α-Al2O3 [R-3c], Ge on Al's site next to interstitial O, charge 0, spin 1/2, about C1 symmetry, nucleus: Al with 7 O at 1.85 to 2.15 Å, 1.87 Å from the atom with the most spin by HSE06 (remark: this charge is never the stable one; the isotropic part lacks core polarization) → principal ²⁷Al hyperfine coupling of smallest magnitude -27.6 MHz, intermediate-magnitude principal value of the ²⁷Al hyperfine tensor -30.0 MHz, largest-magnitude principal component of A(²⁷Al) -31.1 MHz
wurtzite AlN [#186], complex formed by a Hf substitutional on Al and a Si substitutional on Al, charge +1, spin 1/2, about C1 symmetry, nucleus: Al with 4 N at 1.88 to 1.91 Å, 5.33 Å from the atom with the most spin by HSE06 (remark: sensitive to the k-mesh; rough, as it's sensitive to the k-mesh; the isotropic part lacks core polarization) → principal ²⁷Al hyperfine coupling of smallest magnitude 14.8 MHz, intermediate-magnitude principal value of the ²⁷Al hyperfine tensor 14.9 MHz, largest-magnitude principal component of A(²⁷Al) 16.9 MHz